CCSD(T)//PBE0-D3(BJ) gives the gas-phase reaction Ti(OH)3 → Ti(OH)2 + OH (remark: not checked against measurements) a reaction enthalpy for bond cleavage at 298 K of 503.2 kJ/mol.
PBE0-D3(BJ) gives the gas-phase reaction SiMe3(CF3) → SiMe3 + CF3 a reaction enthalpy for bond cleavage at 298 K of 365.5 kJ/mol and an entropy change of the reaction at 298 K and 1 bar of 183 J/(mol K).
CCSD(T)//PBE0-D3(BJ) gives the gas-phase reaction V(NtBu)Cl3 → V(NtBu)Cl2 + Cl a reaction enthalpy for bond cleavage at 298 K of 342.7 kJ/mol.
r2SCAN-D4//PBE0-D3(BJ) predicts that the gas-phase reaction MnCp(CO)2(PH3) → MnCp(CO)(PH3) + CO (remark: this method missed its lab check) has a reaction enthalpy for bond cleavage at 298 K of 233.7 kJ/mol.
ωB97M-V//PBE0-D3(BJ) predicts that the gas-phase reaction IrI → Ir + I (remark: not checked against measurements; spin-orbit coupling is treated only roughly) has a reaction enthalpy for bond cleavage at 298 K of 243.0 kJ/mol, a free energy change ΔG for the reaction at 298 K, 1 bar of 213 kJ/mol, a free energy change ΔG for the reaction at 500 K, 1 bar of 193 kJ/mol and a free energy change ΔG for the reaction at 700 K, 1 bar of 172 kJ/mol.
ωB97M-V//PBE0-D3(BJ) gives the gas-phase reaction TaCl(OiPr)4 → TaCl(OiPr)3 + OiPr (remark: not checked against measurements) a reaction enthalpy for bond cleavage at 298 K of 435.8 kJ/mol, a free energy change ΔG for the reaction at 298 K, 1 bar of 377 kJ/mol, a free energy change ΔG for the reaction at 500 K, 1 bar of 335 kJ/mol and a free energy change ΔG for the reaction at 700 K, 1 bar of 293 kJ/mol.
ωB97M(2)//PBE0-D3(BJ) predicts that the gas-phase reaction ZnH(SiH3) → ZnH + SiH3 has a reaction enthalpy for bond cleavage at 298 K of 291.2 kJ/mol.
r2SCAN-D4//PBE0-D3(BJ) gives the gas-phase reaction GaHI2 → GaI2 + H (remark: not checked against measurements) a reaction enthalpy for bond cleavage at 298 K of 289.0 kJ/mol.
PBE0-D3(BJ) gives the gas-phase reaction P(CF3)Cl2 → PCl2 + CF3 a reaction enthalpy for bond cleavage at 298 K of 248.2 kJ/mol and an entropy change of the reaction at 298 K and 1 bar of 183 J/(mol K).
ωB97M(2)//PBE0-D3(BJ) gives the gas-phase reaction CrCl → Cr + Cl a reaction enthalpy for bond cleavage at 298 K of 381.3 kJ/mol.
r2SCAN-D4//PBE0-D3(BJ) predicts that the gas-phase reaction GeMe3(nPr) → GeMe3 + nPr has a reaction enthalpy for bond cleavage at 298 K of 294.6 kJ/mol.
r2SCAN-D4//PBE0-D3(BJ) predicts that the gas-phase reaction GeH3Cl → GeH2Cl + H has a reaction enthalpy for bond cleavage at 298 K of 334.4 kJ/mol.